DFT results

Crystal	Symmetry	Functional	Computed minimum direct band gap [eV]
CuLaS2	P21/c, monoclinic	r2SCAN meta-GGA	1.550
Al2GaInSe6	Pm, monoclinic	DFT (PBEsol)	0.763